Calculated properties

Calculations on the etch step (*N)2SiF2 + HF(g) + H2O(g) → (*N)SiF3 + *NH + H2O(g) (HF breaking the Si-N back bond, with H2O as the proton's relay; once the site has reacted with 1 HF) on amorphous Si$_3$N$_4$ surface bearing 4.3 fluorine atoms and 4.3 NH groups per square nanometer (at the Si that starts bonded to F at 1.58, F at 1.58, N at 1.72 and N at 1.74 Å, whose 1.72 Å bond breaks, 1.16 nm² cell) with r2SCAN+rVV10 (remark: not checked against measurements; its edge-sharing tetrahedra may be unusually reactive; one patch of a glass that a learned potential made; one site of one small amorphous model; the surface is metastable, as it has a lower form) yield an energy of reaction for infinitely separated reactants and products of -1.09 eV and a relative energy of the adsorbed product state (separated reactants = 0) of -1.60 eV. Calculations on the reaction (Cp)* → cyclo[CCHCHCHCH]* + H* on Al/Ir-terminated IrAl(110) with RPBE//rev-vdW-DF2 (remark: not checked against measurements) yield a reaction energy relative to isolated adsorbed species, without coadsorbate interactions of 0.34 eV. Calculations on the reaction Hf(NMe2)4 → C8H23HfN4* + H* (by C-H scission; Hf(NMe2)4 = tetrakis(dimethylamido)hafnium) at a full inhibitor layer of aniline (bound by aniline → C6H6N* + ½ H2; 2.6 per nm²) on clean molybdenum (110) surface (1.54 nm² cell) with optB88-vdW//r2SCAN+rVV10 (remark: not checked against measurements; a product has no bond to the surface, and might desorb) yield a reaction energy before product desorption, relative to the separated reactants of 0.11 eV. With optB88-vdW//rev-vdW-DF2, we obtain for the reaction Ru(tmm)* → Ru(CH2C(CH)CH2)* + H* on Ru(0001) precovered with 11.8 O per nm² (1.02 nm² cell, tmm: trimethylenemethane) (remark: this method puts whole depositions too far uphill) a reaction energy relative to isolated adsorbed species, without coadsorbate interactions of 1.15 eV. Calculations on the reaction H* + H* → H2(g) (recombinative desorption) at two top atoms that surface each other across a trough (Ga-H and As-H) on otherwise clean (110)-oriented GaAs surface (1.35 nm² cell) with rev-vdW-DF2//r2SCAN+rVV10 (remark: not checked against measurements) yield a reaction energy ΔE$_r$ to the isolated products of -0.32 eV, a surface reaction energy excluding product desorption of -0.38 eV and an energy of desorption of the gaseous product of 0.06 eV. Calculations on the reaction Ta(NMe2)5 → Ta(NMe2)4* + NMe2* (with one of the surface's OH pulled off it and onto the Ta, so that the unit has no bond to the surface; Ta(NMe2)5 = pentakis(dimethylamido)tantalum) on amorphous HfO2 with 6.7 OH per nm² (1.19 nm² cell) with ωB97M-V//r2SCAN+rVV10 (remark: not checked against measurements; a product has no bond to the surface, and might desorb; one patch of a glass that a learned potential made) yield a reaction energy before product desorption, relative to the separated reactants of -0.97 eV. Calculations on the reaction CH3C(CH)NH2* → CH3C(CH)NH* + H* on Si-terminated CoSi2(111) with RPBE//rev-vdW-DF2 (remark: not checked against measurements) yield a reaction energy relative to isolated adsorbed species, without coadsorbate interactions of -0.57 eV. With r2SCAN+rVV10, we obtain for the reaction [S]* + TaCl5 → Cl* + [S]TaCl4* at a full inhibitor layer of butanethiol (bound by BuSH → C4H9* + S* + ½ H2; 2.7 per nm²) on clean tungsten (110) surface (1.48 nm² cell) (remark: not checked against measurements; the separated products may be too high) a reaction energy including product desorption, relative to the separated reactants of 3.40 eV. With r2SCAN+rVV10, we obtain for the reaction HBpin → B(pin)* + H* (HBpin = pinacolborane) on bare Cu(111) (0.88 nm² cell) (remark: not checked against measurements) a reaction energy before product desorption, relative to the separated reactants of -0.80 eV. With RPBE//rev-vdW-DF2, we obtain for the elementary step c-(CH(O)CHCHCHCHCH)* → C$_6$H$_6$* + O* over Ir(211) (remark: not checked against measurements) a reaction energy relative to isolated adsorbed species, without coadsorbate interactions of -1.12 eV. Calculations on the reaction Ti(NH3)F2* → Ti(NH2)F2* + H* on N/Ti-terminated TiN(100) with RPBE//rev-vdW-DF2 (remark: this method puts whole depositions too far uphill) yield a reaction energy relative to isolated adsorbed species, without coadsorbate interactions of 0.06 eV. Calculations on BHF(ads) → BF(ads) + H(ads) on the Rh(211) surface with RPBE//rev-vdW-DF2 (remark: not checked against measurements) yield a reaction energy relative to isolated adsorbed species, without coadsorbate interactions of -1.31 eV. Calculations on the reaction SiF4* → SiF3* + F* on Mo/Si-terminated tetragonal MoSi2(110) with optB88-vdW//rev-vdW-DF2 (remark: not checked against measurements) yield a reaction energy relative to isolated adsorbed species, without coadsorbate interactions of -0.52 eV. Calculations on the reaction O-H* + Si(nPr)(OMe)3 → O-Si(nPr)(OMe)2* + MeOH (Si(nPr)(OMe)3 = trimethoxy(propyl)silane) on amorphous SiO2 with 4.1 OH per nm² (1.45 nm² cell) with ωB97M-V//r2SCAN+rVV10 with a CCSD(T) cluster correction (remark: not checked against measurements; one patch of a glass that a learned potential made; the slab has a lower form) yield a reaction energy before product desorption, relative to the separated reactants of -1.32 eV, a reaction energy including product desorption, relative to the separated reactants of -0.93 eV and an energy required to desorb the gaseous product of 0.39 eV. Calculations on the dissociation of Sc(CH$_3$CH(CH$_2$)CH$_3$)Cl$_2$* into ScCl$_2$* and CH$_3$CH(CH$_2$)CH$_3$* on Al/Sc-terminated Al$_3$Sc(111) with rev-vdW-DF2 (remark: this method puts whole depositions too far uphill) yield a reaction energy relative to isolated adsorbed species, without coadsorbate interactions of 0.12 eV. Calculations on loss of one H atom from adsorbed CH$_3$NH$_2$ to the surface, forming CH$_3$NH* and H*, on Si-terminated NbSi$_2$(10$\bar{1}$2) with r2SCAN+rVV10//rev-vdW-DF2 (remark: not checked against measurements; the surface itself rearranges) yield a reaction energy relative to isolated adsorbed species, without coadsorbate interactions of -0.83 eV. With ωB97M-V//r2SCAN+rVV10, we obtain for the reaction Si-H* + Ru(C6H6)(chd) → Si-Ru(chd)(C6H6·H)* (Ru(C6H6)(chd) = (benzene)(1,3-cyclohexadiene)ruthenium) on Si(100)-(2×1):H with one H per dimer atom (1.18 nm² cell) (remark: not checked against measurements) a reaction energy before product desorption, relative to the separated reactants of -0.72 eV. Calculations on the reaction WOI* → WO* + I* on Si-terminated tetragonal WSi2(112) with optB88-vdW//rev-vdW-DF2 (remark: this method puts whole depositions too far uphill) yield a reaction energy relative to isolated adsorbed species, without coadsorbate interactions of 0.17 eV. With r2SCAN+rVV10//rev-vdW-DF2, we obtain for loss of one H atom from adsorbed CH$_3$C(CH$_2$)CH$_2$ to the surface, forming CH$_3$C(CH)CH$_2$* and H*, on Si-terminated Mo$_3$Si(110) (remark: not checked against measurements) a reaction energy relative to isolated adsorbed species, without coadsorbate interactions of 0.17 eV. Calculations on the reaction O-H* + HfCl4 → O-HfCl3* + HCl at a full inhibitor layer of aniline (bound by aniline + OH* → C6H6N* + H2O; 2.7 per nm²) on Mo native oxide, modeled as a-MoO$_3$ with 4.1 OH/nm² (1.46 nm² cell) with r2SCAN+rVV10 (remark: not checked against measurements; a structure isn't fully relaxed; one patch of a glass that a learned potential made) yield a reaction energy including product desorption, relative to the separated reactants of -0.68 eV. Calculations on the reaction Ru(chd)(CO)3 → Ru(chd)(CO)2* + CO* (with further changes of bonds; Ru(chd)(CO)3 = tricarbonyl(1,3-cyclohexadiene)ruthenium) on pristine C54-TiSi$_2$(001) (1.57 nm² cell) with RPBE//r2SCAN+rVV10 (remark: not checked against measurements; other bonds change too; the slab has a lower form) yield a reaction energy before product desorption, relative to the separated reactants of -0.75 eV. Calculations on CoO(CH$_2$CHCH$_2$)(ads) → Co(CH$_2$CHCH$_2$)(ads) + O(ads) on the Co(0001) surface with RPBE//rev-vdW-DF2 (remark: this method puts whole depositions too far uphill) yield a reaction energy relative to isolated adsorbed species, without coadsorbate interactions of 0.19 eV. With RPBE//rev-vdW-DF2, we obtain for loss of one H atom from adsorbed CH$_3$CH$_2$CH$_2$C to the surface, forming CH$_3$CH$_2$CHC* and H*, on Al-terminated Al$_3$Ti(110) (remark: not checked against measurements) a reaction energy relative to isolated adsorbed species, without coadsorbate interactions of 0.43 eV. Calculations on loss of one Br atom from adsorbed Al(CH$_3$)$_3$Br to the surface, forming Al(CH$_3$)$_3$* and Br*, on Al-terminated Al$_3$Ta(110) with optB88-vdW//rev-vdW-DF2 (remark: this method puts whole depositions too far uphill) yield a reaction energy relative to isolated adsorbed species, without coadsorbate interactions of -0.30 eV.